Simulation summary

compound & symmetry & theory & calculated energy band gap [eV] \\
\hline
Sr3NiNb2O9 & P-3c1 & HSE06 & 4.17 \\
AgCuN2Se2Th2 & Pccm & HSE06 & 1.87 \\